BEEF-vdW run on La4Ag3Au in P4/mmm, at 2 GPa finished: density of electronic states g(E) within roughly 0.2 eV on either side of the Fermi level = 1.162 states/eV per atom
LDA run on SrMgZn2Ga2 in P-3m1 finished: density of electronic states g(E) within roughly 0.2 eV on either side of the Fermi level = 0.394 states/eV per atom
r²SCAN-L run on hexagonal dysprosium iron boride (DyFe3B2) in #191 finished: density of electronic states g(E) within roughly 0.2 eV on either side of the Fermi level = 1.205 states/eV per atom, spin polarization near the Fermi level = -61.64 %, maximum spin magnetic moment on a single atom = 4.532 μ_B
OFR2 run on CaZnGe in P63/mmc finished: density of electronic states g(E) within roughly 0.2 eV on either side of the Fermi level = 0.201 states/eV per atom